1. Ba4LaO5 (I4), (130) surface: r2SCAN meta-GGA surface energy γ 0.41 J/m^2
2. monoclinic gallium aluminum phosphide (GaAl₂P₃) (Cc, no. 9), (331̄) slab: r2SCAN meta-GGA surface energy γ 1.00 J/m^2
3. LaZn10Al (I41/amd), (211) surface: r2SCAN meta-GGA surface energy γ 1.10 J/m^2
4. Ag2BeSiS4 (I-4), (121) surface: r2SCAN meta-GGA surface energy γ 0.54 J/m^2
5. monoclinic lanthanum copper oxide (LaCu₂O₄) (C2/m, no. 12), (001) slab: r2SCAN meta-GGA surface energy γ 0.73 J/m^2
6. rhombohedral magnesium molybdenum oxide (Mg₃MoO₆) (R3, no. 146), (101̄7) slab: r2SCAN meta-GGA surface energy γ 1.12 J/m^2
7. (010) triclinic AuSbTe surface (P1̄, no. 2): r2SCAN+rVV10 surface energy γ 0.29 J/m^2
8. (201) orthorhombic intermetallic HoScHg surface (Pnma, no. 62): r2SCAN meta-GGA surface energy γ 1.34 J/m^2
9. (010) orthorhombic ordered Mg₀.₅Hg₀.₂₅Cd₀.₂₅S surface (Pmm2, no. 25): r2SCAN meta-GGA surface energy γ 0.56 J/m^2
10. (100) tetragonal intermetallic CoZn surface (P4/mmm, no. 123): r2SCAN meta-GGA surface energy γ 1.81 J/m^2
11. tetragonal lithium thorium antimonide (LiThSb₂) (P4/nmm, no. 129), (102) slab: r2SCAN+rVV10 surface energy γ 0.93 J/m^2
12. AgTaSi2O7 (P4bm), (201) surface: r2SCAN meta-GGA (remark: may be polar) surface energy γ 1.37 J/m^2
13. (011) orthorhombic ordered Ge₀.₇₅Si₀.₂₅O₂ surface (Immm, no. 71): r2SCAN meta-GGA surface energy γ 1.20 J/m^2
14. cubic molybdenum ruthenium germanide (MoRuGe) (F4̄3m, no. 216), (111) slab: r2SCAN meta-GGA surface energy γ 2.21 J/m^2
15. Gd2CoOsB4 (P21/m), (101) surface: r2SCAN meta-GGA surface energy γ 1.48 J/m^2
16. SiTe2O8 (P21), (100) surface: r2SCAN meta-GGA (remark: perhaps lowered by a distortion) surface energy γ 0.95 J/m^2
17. (112) tetragonal intermetallic ZrCuAl₄ surface (I4/mmm, no. 139): r2SCAN meta-GGA surface energy γ 1.47 J/m^2
18. Co3PtGa5 (R3m), (0001) surface: r2SCAN meta-GGA surface energy γ 1.31 J/m^2
19. (015) orthorhombic KBe₄AlAsP₃ surface (Imm2, no. 44): r2SCAN+rVV10 (remark: may be polar) surface energy γ 0.75 J/m^2
20. (110) tetragonal ordered BeTe₀.₅Se₀.₅ surface (I4̄2d, no. 122): r2SCAN meta-GGA surface energy γ 0.47 J/m^2
21. FeCoPt (I4mm), (102) surface: r2SCAN meta-GGA surface energy γ 2.16 J/m^2
22. (010) monoclinic chlorofluoromethane surface (P2₁, no. 4): r2SCAN+rVV10 surface energy γ 0.22 J/m^2
23. rhombohedral calcium bismuth oxide (CaBi₃O₆) (R3̄, no. 148), (112̄3) slab: r2SCAN meta-GGA (remark: perhaps lowered by a distortion) surface energy γ 0.27 J/m^2
24. Ba2Re2O9 (Pnma), (101) surface: r2SCAN meta-GGA surface energy γ 0.38 J/m^2